Compound	Symmetry	Case	Theory	Remark	E_f [eV]
Fe₉O₁₀	P1̄	neutral O monovacancy (site 4 of 5), 38-atom cell, Fe-rich	r2SCAN+rVV10	not the ground state; doubtful: it includes the strain energy of another functional's geometry	0.8